First-principles data

- orthorhombic ZrSnO4 (Cmmm), temperature: 300, grain: 20: r2SCAN c-axis lattice thermal conductivity at 300 K from the Boltzmann transport equation with r2SCAN 39.37 W/(m·K)
- trigonal NaFe(SeO3)2 (P-3m1): r2SCAN formation energy per atom -1.2 eV/atom